DFT results

| crystal | symmetry | functional | reflection dip wavelength λ_dip [nm] | R_min at the reflectivity dip [%] |
|---|---|---|---|---|
| La2RhPtP2 | P-6m2 | r2SCAN | 530 | 30 |